Computed values

At the SOGGA level, a film, in (001) orientation, of ScHfAg (t_film ≈ 12 Å, surface ∥ parent {001}_tet) shows a work function φ of 3.78 eV. According to DFT (PBEsol), TeSeO4 [C222_1, #20] has a density of 5.351 g/cm³, an average nearest-neighbor distance of 1.808 Å, a unit cell dimension a of 6.640 Å, a cell parameter along the b axis of 6.956 Å, a unit-cell parameter c of 7.271 Å and a mean separation ⟨d⟩ between tellurium and its 4 closest neighbors of 2.031 Å. Measurements on TeSeO4 (Cc) find a density of 4.927 g/cm³ (X-ray diffraction). According to AM05, a neutral Al-on-Cu antisite in RuCu3Al8 [Pm-3m] (24-atom cell) has a N(E) within ~0.4 eV of E_F of 0.390 states/eV per atom. At the DFT (PBEsol) level, the (10-10) surface of stage-1 LiC6 (film thickness 11.2 Å) shows an E_surf of 4.09 J/m^2.